Q: What does GAM give for the (010) Sr3Cu2O5 surface (space group No. 71) (3.9 Å thick) (remark: doubtful: it includes the strain energy of another functional's geometry)?
A: The surface energy σ is 0.81 J/m^2.

Q: What does r2SCAN give for a neutral Ir vacancy in IrCuAl2 (space group Cmme) (32-atom cell, from the pure elements)?
A: The formation enthalpy is 3.65 eV.

Task: estimate the PBEsol result for V2MoMn (space group No. 225).
Answer: formation enthalpy -0.19 eV per atom

Task: estimate the rMS-RPBEl result for the (110) surface of AgIn5 (space group P4/mmm) (9.2 Å film) (remark: doubtful: it includes the strain energy of another functional's geometry).
Answer: surface energy σ 0.39 J/m^2

Q: What does LDA give for Mg_Si^0 in MgAg2SiS4 (space group No. 121) (32-atom simulation cell) (remark: doubtful: the moment doesn't fit the electron count, so bands are partly filled on this k-mesh)?
A: The net spin magnetisation per cell is 0.756 μB and the largest local magnetic moment (spin contribution) is 0.072 μB.

Task: estimate the rVV10 result for As substituting for Se (site 5 of 5) in Zr2Sn3S5Se5 (space group P3m1) (1 in 15) (remark: doubtful).
Answer: substitutional energy 2.00 eV

Task: estimate the LDA result for a neutral Sn interstitial in Zr3SnTe8 (space group P63mc) (24-atom cell).
Answer: mean density of states in a window of roughly ±0.4 eV centred on EF 0.365 states/eV per atom

Task: estimate the PBEsol result for N_O (site 2 of 8) in SnGeSi2O8 (space group No. 6) (6.25% N-doped).
Answer: net spin magnetisation per cell 0.999 μB and largest local magnetic moment (spin contribution) 0.535 μB

Task: estimate the PBEsol+DMFT result for the (110) BaCuMnSe3 surface (space group No. 63) (11.4 Å thick).
Answer: largest paramagnetic-state d-shell local moment at long times 4.365 μB and max. d-shell μ_inst 4.424 μB

Task: estimate the r2SCAN result for the (001) surface of Cd4HgO5 (space group I4/m) (9.4 Å film).
Answer: surface energy σ 0.72 J/m^2

Q: What does HISS give for a two-dimensional crystal of Bi5SbS2Te7 (space group No. 8) (2-layer)?
A: The electron effective mass m* is 0.18 mₑ.

Task: estimate the optB86b-vdW result for SrCaNF (space group No. 160) (remark: doubtful: it includes the strain energy of another functional's geometry).
Answer: formation enthalpy -2.14 eV per atom

Task: estimate the PBEsol result for the (001) TaRh2 surface (space group No. 62) (8.2 Å thick).
Answer: mean density of states in a window of roughly ±0.2 eV centred on EF 0.540 states/eV per atom

Task: estimate the PBEsol result for CoNi (space group P-6m2).
Answer: a-axis length 2.450 Å, unit-cell edge length c 3.990 Å, mass density 9.421 g/cm³, mean nearest-neighbour (NN) spacing 2.445 Å and average distance d_avg from Ni to the 12 nearest atoms 2.447 Å

Q: What does HSE12s give for Ir_Ga^0 in TiIr2Ga (space group No. 139) (32-atom simulation cell)?
A: The mean density of states in a window of roughly ±0.4 eV centred on EF is 0.257 states/eV per atom.

Q: What does PET-MAD-S 1.6 (machine-learned potential) give for Ti6AuAs2 (space group P-62m)?
A: The incompressibility is 142 GPa.

Q: What does r2SCAN give for a neutral Co-on-Sc antisite in ScCoBN (space group P4/nmm) (32-atom cell, from the pure elements) (remark: doubtful: it includes the strain energy of another functional's geometry)?
A: The formation enthalpy is 4.92 eV.

Task: estimate the HSEsol result for a film with its surfaces parallel to the (101) planes of Hf3Zn2In (~12 Å slab cut parallel to {301} of the tetragonal parent structure, with Al occupying the outermost Zn sites).
Answer: theoretical electronic band gap 0.00 eV

Task: estimate the MACE-MPA-0 (machine-learned potential) result for In6Ga3BP4As6 (space group No. 5).
Answer: incompressibility 62 GPa

Q: What does OFR2 give for Mg_Ca^0 in CaMg4Rh (space group No. 51) (pure-element reservoirs, 24-atom supercell) (remark: doubtful: it includes the strain energy of another functional's geometry)?
A: The formation enthalpy is 0.83 eV.

Q: What does HSE06 give for the (11-20) Mg2SeTe surface (space group No. 160) (19.7 Å thick)?
A: The CBM depth below vacuum is 3.29 eV.

Q: What does HSE06 give for V_Rh^0 (14-fold site) in TaRh5Ga4 (space group No. 123) (40-atom simulation cell)?
A: The mean density of states in a window of roughly ±0.4 eV centred on EF is 0.277 states/eV per atom.

Task: estimate the SOGGA result for Sb substituting for Te (next to 2 Cu) in YCuTe2 (space group P2/m) (1 in 16).
Answer: substitutional energy 1.11 eV

Q: What does PBEsol give for YRu2GeSi (space group No. 107) (remark: without LO-TO splitting)?
A: The highest optical phonon frequency at Γ is 402 cm-1.

Q: What does PBEsol give for NpAu2Si2 (space group No. 139)?
A: The total magnetic moment per atom is 0.79 Bohr magnetons per atom.

Task: estimate the PBEsol+DMFT result for the (100) Pd4Sn surface (space group No. 43) (7.2 Å thick).
Answer: largest paramagnetic-state d-shell local moment at long times 0.021 μB, max. d-shell μ_inst 0.662 μB and effective mass enhancement 1.045

Q: What does WC give for V_Rb^0 in Rb2GeCl4Br2 (space group No. 139) (pure-element reservoirs, 36-atom supercell) (remark: doubtful: it includes the strain energy of another functional's geometry)?
A: The formation enthalpy is 4.93 eV.

Q: What does HISS give for Rh4CoAl5 (space group No. 123)?
A: The theoretical electronic band gap is 0.00 eV.

Task: estimate the r2SCAN result for Zr4Ti7VMo4 (space group No. 139) (middle dopant pair).
Answer: mean density of states in a window of roughly ±0.4 eV centred on EF 1.321 states/eV per atom and binding energy Eb of the defect pair (negative for attraction) 0.008 eV

Task: estimate the r2SCAN+SOC result for the (100) ScPtIn2 surface (space group No. 139) (4.5 Å thick).
Answer: work function Φ 4.07 eV

Q: What does HSE06 give for Sn3Ge13 (space group No. 8)?
A: The mean density of states in a window of roughly ±0.4 eV centred on EF is 0.074 states/eV per atom.

Task: estimate the HSE06+D3(BJ) result for a neutral Ta vacancy (site 1 of 2) in Ta2W2SSe7 (space group P3m1) (48-atom cell, from the pure elements) (remark: doubtful: it includes the strain energy of another functional's geometry).
Answer: formation enthalpy 4.73 eV